First-principles data

Va_Al in θ-Al2O3 (space group C2/m, No. 12) (on Al bonded to 4 O at 1.77 Å on average, magnetization 2 μB per cell at charge -1 and 1 μB per cell at charge -2, not the lowest-energy form at charge -1) was studied in DD-r²SCAN (remark: such values missed their lab check), where its PL FWHM (0 K, electron capture, initial charge -1) equals 0.82 eV and its 0 K emission peak width (FWHM) for capture of a VBM hole by the -2 charge state equals 0.76 eV.
Within HISS, Ni on La's site in hexagonal La2O3 (space group P-3m1) (net spin 6 μB at charge +3 and 5 μB at charge +2) (remark: the same atoms are lower as another defect; the spin is unsure; such values missed their lab check) is found to have a PL FWHM (0 K, electron capture, initial charge +3) of 0.48 eV.